Calculations on ordered Zn$_{0.25}$Cd$_{0.75}$O (P-43m, No. 215) with HSE06 (remark: doubtful: it includes the strain energy of another functional's geometry) yield an excess enthalpy over a mechanical mixture of F-43m ZnO and F-43m CdO of 15.57 meV atom⁻¹.